formula & space group & theory & maximum local magnetic moment [μ_B] & μ_0M_s [T] & E(lowest non-FM order) − E(FM) [meV per magnetic atom] \\
\hline
Cu2MnTe2 & F-43m & r²SCAN+rVV10 & 4.23 & 0.00 & -46 \\